Calculated properties

RPBE predicts that diffusion of the interstitial B in bulk fluorite CoSi2 (remark: not checked against measurements; the defect's lowest form includes an antisite, and might come apart; a path might leave an antisite behind; some host atoms leave their sites in the lowest form) has a migration energy of 2.08 eV.
r2SCAN predicts that an O atom (bonded to 1 In, 1 Ga and 1 Zn at 1.86 to 2.11 Å) in amorphous InGaZnO_x (In/Ga/Zn molar ratio 3/2/1) (defect-free, melt-quenched sample 3) (remark: such values missed their lab check; a learned potential made the glass) has a ¹⁷O C_Q of 6.76 MHz and a quadrupole asymmetry parameter η of 0.50.
r2SCAN ΔSCF on r2SCAN+rVV10 geometries gives a C atom (in C2H6NSb; bonded to 3 H and N; one of 2 alike) of the adsorbed product of the step O-H* + O-Sb(NMe2)2* → (O)2Sb(NMe2)* + HNMe2 (earlier: Sb(NMe2)3 binds at O-H and loses NMe2 as HNMe2) on amorphous SiO$_{2}$ with 4.1 OH groups/nm² (adsorbate coverage of 0.69 per nm²) (remark: its lab check passed, but had no case like this; one small patch, and a learned potential made the glass; the surface is metastable, as it has a lower form; the product may have lower forms; less sure, as electrons probably drifted into a level that the hole pulls down) an E$_{B}$(C 1s) (adsorbate-free surface E$_{vac}$ = 0, calibrated to one experimental line) of 291.12 eV.
RPBE on r2SCAN geometries gives vacancy-mediated migration of cadmium in orthorhombic zirconium disilicide (ZrSi$_{2}$) (#63) (Si-site substitution with a V_Si partner, c < a < b setting, rich conditions bounded by elemental references or zero vacancy formation energy, other phases neglected) (remark: the same calculation in r2SCAN missed its lab check; diffusion in real samples may be far faster) an activation energy for diffusion including vacancy formation in the zirconium-rich limit of 1.20 eV and an activation energy for diffusion including vacancy formation in the silicon-rich limit of 2.03 eV.